Computed values

r²SCAN+rVV10 run on CaGaSnH in P3m1 finished: electron effective mass = 0.30 m₀
r2SCAN meta-GGA run on ordered Ge0.5Si0.5O2 in P-421m finished: electron effective mass = 0.39 m₀